SiF2 adsorbed on Ni/Si-terminated NiSi(010) (axes b < a < c) was studied in r2SCAN+rVV10//rev-vdW-DF2 (remark: the same calculation in rev-vdW-DF2 missed its lab check; some starts fell apart, so it may be short-lived), where its adsorption energy (negative if bound) equals -2.72 eV and its formation energy (against HF(g), SiH4(g) and H2(g)) equals -3.57 eV. Within HSE06 ΔSCF on r2SCAN geometries, Si on the In site adjacent to Ge on the In site in bixbyite diindium trioxide (charge +2, on the In site with 6 O at 2.13 to 2.23 Å, atom: Ge with 5 O at 1.82 to 2.10 Å, part of the defect) (remark: such values missed their lab check) is found to have a core-level Ge 2p binding-energy shift (relative to Ge on In's site at charge +1) of 0.30 eV.